Computed values

perovskite CaTiO3 with 1 Mg for Ca in 8 formula units, stress-free, space group Pm, pseudocubic axes a ≤ b ≤ c
functional: r2SCAN+rVV10
remark: not checked against measurements; includes local shifts around the defects
mean polar off-centring of titanium along the a axis: 0.001 Å
mean polar displacement Δ_Ti along b: 0.000 Å
mean Ti polar displacement along the c axis: 0.078 Å

rutile-structured TiO2 with 2 aluminum substituted for titanium and 1 missing oxygen atom per 16 formula units, (101) film, biaxial strain ε = -1%, minimum-energy configuration among those sampled, P1, ideal rutile coordinate system
functional: PBEsol
remark: not checked against measurements; the rutile cell can't hold a distortion that may lower it; for one orientation of the dopants; undoped rutile TiO2 comes out much too soft; includes local shifts around the defects
mean polar off-centring of titanium along the a axis: 0.036 Å
mean polar displacement Δ_Ti along b: 0.035 Å
mean Ti polar displacement along the c axis: 0.011 Å

Ba-doped SrTiO3 perovskite (3 Ba replacing Sr per 4 f.u.), lowest arrangement found, (111) film at 0% biaxial strain, space group Pm, pseudocubic axes a ≤ b ≤ c
functional: PBEsol
remark: not checked against measurements; for one orientation of the dopants; omits the quantum motion that keeps real SrTiO3 non-polar; includes local shifts around the defects
mean polar off-centring of titanium along the a axis: 0.077 Å
mean polar displacement Δ_Ti along b: 0.095 Å
mean Ti polar displacement along the c axis: 0.095 Å

Ba-doped SrTiO3 perovskite (1 Ba replacing Sr per 4 f.u.), (001)-oriented Pm film, misfit strain um = 0%, pseudocubic lattice vectors ordered a ≤ b
functional: PBEsol
remark: not checked against measurements; for one orientation of the dopants; omits the quantum motion that keeps real SrTiO3 non-polar; includes local shifts around the defects
mean polar off-centring of titanium along the a axis: 0.064 Å
mean polar displacement Δ_Ti along b: 0.064 Å
mean Ti polar displacement along the c axis: 0.059 Å

(La, Sc) co-substituted perovskite SrTiO3 (2 La on Sr sites and 2 Sc on Ti sites per 8 formula units), Cc structure, single quasi-random supercell, no applied stress, pseudo-cubic axes a, b, c from shortest to longest
functional: r2SCAN+rVV10
remark: not checked against measurements; omits the quantum motion that keeps real SrTiO3 non-polar; includes local shifts around the defects
mean polar off-centring of titanium along the a axis: 0.052 Å
mean polar displacement Δ_Ti along b: 0.052 Å
mean Ti polar displacement along the c axis: 0.082 Å

rutile-phase TiO2 doped substitutionally with 1 Gd in place of Ti and interstitially with 1 H per 8 formula units, lowest-energy configuration found, relaxed to zero stress, space group P1, parent rutile axes with a ≤ b
functional: LDA
remark: not checked against measurements; undoped rutile TiO2 comes out much too soft; includes local shifts around the defects
mean polar off-centring of titanium along the a axis: 0.073 Å
mean polar displacement Δ_Ti along b: 0.051 Å
mean Ti polar displacement along the c axis: 0.012 Å

rutile TiO2 with 1 Ga for Ti and 1 P for Ti in 8 formula units, lowest arrangement found, stress-free, space group Cm, the ideal rutile cell's axes a ≤ b
functional: r2SCAN+rVV10
remark: not checked against measurements; functionals give different space groups; undoped rutile TiO2 comes out much too soft; includes local shifts around the defects
mean polar off-centring of titanium along the a axis: 0.019 Å
mean polar displacement Δ_Ti along b: 0.019 Å
mean Ti polar displacement along the c axis: 0.027 Å

perovskite CaTiO3 with 2 Sc for Ti and 1 O vacancy in 8 formula units, lowest arrangement found, stress-free, space group P1, pseudocubic axes a ≤ b ≤ c
functional: r2SCAN+rVV10
remark: not checked against measurements; includes local shifts around the defects
mean polar off-centring of titanium along the a axis: 0.049 Å
mean polar displacement Δ_Ti along b: 0.033 Å
mean Ti polar displacement along the c axis: 0.055 Å

Zr-doped Sr3Ti2O7 (Ruddlesden-Popper phase, 1 Ti replaced per 2 formula units), stress-free, space group C2, the ideal Ruddlesden-Popper cell's axes a ≤ b
functional: LDA
remark: not checked against measurements; its symmetry isn't settled; includes local shifts around the defects
mean polar off-centring of titanium along the a axis: 0.000 Å
mean polar displacement Δ_Ti along b: 0.000 Å
mean Ti polar displacement along the c axis: 0.008 Å

anatase TiO2:Lu,F (1 Lu replacing Ti, 1 F replacing O, 8-formula-unit cell), lowest arrangement found, stress-free, space group Cmm2, the ideal anatase cell's axes a ≤ b
functional: LDA
remark: not checked against measurements; includes local shifts around the defects
mean polar off-centring of titanium along the a axis: 0.000 Å
mean polar displacement Δ_Ti along b: 0.000 Å
mean Ti polar displacement along the c axis: 0.046 Å
ionic dipole moment per unit volume from formal charges: 4.8 μC/cm²

Zr-alloyed anatase TiO2 with 5 Zr on the Ti sublattice per 8 formula units, one special quasirandom structure, stress-free, space group P2, axes of the ideal anatase cell ordered a ≤ b
functional: PBEsol
remark: not checked against measurements; includes local shifts around the defects
mean polar off-centring of titanium along the a axis: 0.004 Å
mean polar displacement Δ_Ti along b: 0.004 Å
mean Ti polar displacement along the c axis: 0.000 Å
ionic dipole moment per unit volume from formal charges: 0.1 μC/cm²